Compound  Case  Method  Remark  Result
gaseous BCl2(NH3)  name: amminedichloroboron  ωB97M-V//ωB97X-D3(BJ)  spin-contaminated  change in the anion's energy on relaxing from the neutral's geometry (the anion is in loosely held pieces) -0.34 eV
gaseous Ru(Me-amd)(CO)  name: carbonyl(N,N'-dimethylacetamidinato)ruthenium  ωB97M-V//ωB97X-D3(BJ)  spin-contaminated  change in the anion's energy on relaxing from the neutral's geometry -0.27 eV
gaseous Pt(CO)2(OH2)  name: aquadicarbonylplatinum  ωB97M-V//ωB97X-D3(BJ)  -  change in the anion's energy on relaxing from the neutral's geometry (the anion is in loosely held pieces) -0.95 eV
gaseous IrHCl  name: chlorohydridoiridium  ωB97M-V//ωB97X-D3(BJ)  not a one-electron transition, so may not be a spectrum's first strong band  change in the anion's energy on relaxing from the neutral's geometry -0.79 eV